Computed values

DFT (r2SCAN) gives rhombohedral Al₂CO in R-3m, #166 a magnetic moment per atom of 0.00 μB/atom.
HSE06 without spin-orbit coupling, at 300 K predicts that HgCdTeS in R3m (carriers: electrons) has a m*_DOS (electrons, HSE06, no SOC) of 0.07 m_e.
r2SCAN+U gives orthorhombic lithium titanium vanadium oxide (LiTiVO₄) in Imma, #74 a density ρ of 3.84 g/cm³ and an E_compound − E_competing phases of -2 meV per atom.
the study of adsorption in HSE06+D4 (starting from r2SCAN's structures) gives a (111)-oriented surface of orthorhombic palladium selenide (Pd₂Se) in Pnma, #62 a C adsorption energy (HSE06+D4) of 2.69 eV.
r2SCAN+rVV10 predicts that a (100)-oriented surface of tetragonal rubidium indium telluride (RbInTe₂) in I4/mcm, #140 has a surface energy per unit area of 0.30 J m-2.
r2SCAN+U gives NiGeO2 in P21/c a compression modulus of 32 GPa.
r2SCAN, against HSE06's band edges gives Ag on Zn's site in Zn3BeO4 in I-42m a donor ionization energy of 2.60 eV, an acceptor level above the VBM of 1.85 eV and a depth of the defect's deepest level from the nearer band edge of 1.54 eV.
DFT (r2SCAN) gives orthorhombic yttrium hafnium nitride (Y₂HfN₃) in Immm, #71 a compression modulus of 203 GPa.
HSE06, as a correction to r2SCAN predicts that a (120)-oriented surface of orthorhombic gadolinium tungsten oxide (Gd₂WO₆) in P2₁2₁2₁, #19 has an EA (HSE06) of 2.83 eV and an IP (HSE06) of 7.79 eV.
r2SCAN+rVV10 gives a (0001)-oriented surface of trigonal bismuth magnesium telluride (Bi₄MgTe₇) in P-3m1, #164 a surface energy per unit area of 0.15 J m-2.
RPBE gives the (301) surface of Pt4Ag5 in I4/mmm an O adsorption energy (RPBE) of 1.471 eV, an OOH adsorption energy (RPBE) of 3.93 eV and a ΔE(*O) − ΔE(*OOH) (GGA-RPBE) of -2.46 eV.
r2SCAN+rVV10 predicts that tetragonal sodium zinc arsenide (NaZnAs) in P4/nmm, #129 has an elastic shear modulus of 27 GPa and a Young's modulus of elasticity of 67 GPa.
r2SCAN+rVV10 gives alpha-SnWO₄ an energy of the next band above the CBM at the same k-point, relative to the CBM of 0.05 eV, a minimum splitting between the top two valence bands near the VBM of 0.00 eV, a smallest principal effective mass of holes of 1.64 m_e, an effective hole mass mh* along the direction of largest mass of 3.53 m_e, a magnitude of the exchange splitting of the valence band edge of 0.00 eV and a VB1–VB2 splitting at the VBM of 0.23 eV.
r2SCAN+rVV10 gives hexagonal Sc-Zr compound ScZr₃ in P6₃/mmc, #194 (NM calculation) a formation energy per atom of -0.01 eV/atom.
DFT (r2SCAN) gives a (12-34)-oriented surface of trigonal Sc-Ag-Ga compound Sc₃AgGa₂ in P-3m1, #164 an electron work function of 3.59 eV.
r2SCAN+rVV10, against HSE06's band edges gives a H interstitial defect (Hᵢ) in monoclinic W₂NCl₉ in P2₁/c, #14 a depth of the defect's deepest level from the nearer band edge of 1.01 eV, a donor ionization energy of 1.01 eV and a ΔE_form(H_i, q = +1) at the VBM of -1.26 eV.
r2SCAN+rVV10 gives orthorhombic cadmium titanium nitride (CdTi₆N₄) in Cmcm, #63 an elastic shear modulus of 119 GPa and a Young's modulus of elasticity of 300 GPa.
G₀W₀@r2SCAN predicts that orthorhombic AgAlTeSe in I2₁2₁2₁, #24 (start: r²SCAN) has a minimum direct G0W0 band gap (r2SCAN starting point) of 2.35 eV and an energy of the minimum direct gap above Eg in r²SCAN-based G₀W₀ of 0.00 eV.
r2SCAN+rVV10 predicts that rhombohedral bismuth selenide (Bi₈Se₃) in R-3m, #166 has a mean atomic volume of 32.5 A^3/atom.
r2SCAN+rVV10 gives CuCrP2Se6 in P21/c an energy barrier for interlayer sliding of 1.67 meV/Å² and an interlayer sliding barrier (at the harder gap if there are two) of 1.67 meV/Å².
DFT (r2SCAN) gives a neutral O vacancy defect (Vac_{O}) in monoclinic sodium magnesium hafnium oxide (Na₂MgHfO₄) in P2/m, #10 a change in total cell magnetization due to one vacancy of 0.00 Bohr magnetons.
DFT (r2SCAN) predicts that the (211) surface of Sc3Ge2 in P4/mbm has an electron work function of 3.58 eV.
DFT (r2SCAN) predicts that a (01-12)-oriented surface of trigonal Mn-Co-Al compound Mn₂Co₃Al in P-3m1, #164 has a surface energy per unit area of 2.33 J m-2.
rev-vdW-DF2 predicts that a (10-17)-oriented surface of rhombohedral bismuth antimonide (Bi₃Sb) in R3m, #160 has a surface energy per unit area of 0.42 J m-2.